ordered Mg0.75Cd0.25Te (P-43m, cubic), molybdenum on the cadmium site (MoCd), ordered alloy; hybrid DFT (HSE06); distance between Mo and its nearest neighbor Te in the +1 charge state: 2.70 Å; off-centre displacement of the Mo atom at charge +1: 0.14 Å; distance between Mo and its nearest neighbor Te in the 0 charge state: 2.80 Å; off-centre displacement of the Mo atom at charge 0: 0.10 Å
hexagonal lanthanum sesquioxide (P-3m1, trigonal), fluorine on the oxygen site (FO), 6-coordinate O site, mean O–La bond length 2.73 Å, spin-only moments 0 μB (charge +1) and 1 μB (charge 0); HISS (remark: such values missed their lab check); vertical photoionisation energy for electron release from charge state 0: 1.30 eV
MoS2, recoiling S atom, 2H polytype, bonded to 3 Mo, 150-atom cell at 0 K, at r2SCAN+rVV10's lattice, kicked along [-1 0.04 0.96 0.42], 4° from pointing at a bonded neighbour, on a line that passes 0.2 Å from the Mo atom 2.4 Å ahead; r2SCAN molecular dynamics (remark: not checked against measurements); minimum recoil energy to leave any persistent lattice defect: 23.7 eV; threshold displacement energy for Frenkel pair formation (not necessarily involving the struck atom): 23.7 eV
an extra Rh atom in amorphous Zn2SiO4, charge +1, Fermi level at mid-gap, mean over cells' lowest sites; PBEsol on r2SCAN geometries (remark: not checked against measurements; a learned potential made the glass); solution energy relative to bulk Rh: 1.69 eV; solution energy relative to a free Rh atom: -4.99 eV